(001)-oriented polar orthorhombic Hf0.5Zr0.5O2 (space group Pca2_1) between short-circuited (111)-oriented palladium electrodes, 8 cation planes thick, ordered alloy, fcc Pd strained to fit the film, abrupt single-domain model, polarization counted from cubic fluorite
functional: spin-polarized r²SCAN+rVV10 on geometries relaxed without spin
remark: the same calculation in HSE06 missed its lab check; the electrode is strained by up to 5.4%
hole injection barrier at the electrode to which the polarization points: 1.60 eV

(001)-oriented polar orthorhombic Hf0.5Zr0.5O2 (space group Pca2_1) between short-circuited (111)-oriented gold electrodes, 8 cation planes thick, ordered alloy, fcc Au strained to fit the film, abrupt single-domain model, polarization counted from cubic fluorite
functional: PBEsol on r²SCAN+rVV10 geometries
remark: the same calculation in HSE06 missed its lab check; an electrode reconstructed
hole injection barrier at the electrode to which the polarization points: 1.40 eV